{"formula": "MnNi₉Ge₂", "sg": "P4/mmm", "xc": "DFT (r2SCAN)", "electrons per atom (filled shells, Ge 4p)": 3.1, "band centre from the Fermi level (filled shells, Ge 4p) [eV]": -4.97}
{"formula": "TlAg₂VS₄", "sg": "I4̄2m", "xc": "DFT (r2SCAN)", "mean Bader charge (Tl) [e]": 0.69, "mean Bader charge (Ag) [e]": 0.50, "mean Bader charge (V) [e]": 1.61, "mean Bader charge (S) [e]": -0.82}
{"formula": "WNiPt", "sg": "Imm2", "xc": "DFT (r2SCAN)", "mean Bader charge (W) [e]": 0.96, "mean Bader charge (Ni) [e]": -0.09, "mean Bader charge (Pt) [e]": -0.86}
{"formula": "Ba₂Sn₂Bi", "sg": "Cmmm", "xc": "r2SCAN+rVV10", "field gradient Vzz (Bi) [×10²¹ V/m²]": 110, "field gradient's asymmetry (Bi)": 0.16, "quadrupole coupling size (Bi) [MHz]": 1127, "highest NQR line (Bi) [MHz]": 187}